First-principles data

At the HSE06 hybrid DFT level, antisite Cd on the Se sublattice in Cd2OSe (No. 122) shows a transition level above valence band (+2/+1) of 0.80 eV, a transition level below conduction band (+2/+1) of 0.03 eV, a transition level above valence band (+1/0) of 0.84 eV and a transition level below conduction band (+1/0) of 0.00 eV.